Computed values

Crystal, System, Theory, Remark, Bader charge of the molecule [e], Bond length in the molecule [Å], Largest displacement of an atom of the glass [Å], Strain energy of the glass [eV]
amorphous MgAl2O4, "one H2 molecule, at one cell's lowest site, centred 2.46 Å from the nearest atom of the undisturbed glass, closest contact H to O 2.40 Å, at rest", r²SCAN+rVV10, a learned potential made the glass, -0.04, 0.749, 0.07, 0.03
a-As₂Se₃, "one N2 molecule, at one cell's bottleneck, centred 2.2 Å from the nearest atom of the undisturbed glass, closest contact N to As 2.96 Å, at the transition state", r²SCAN+rVV10, a learned potential made the glass; a lower path may be missing, -0.11, 1.116, 1.17, 0.61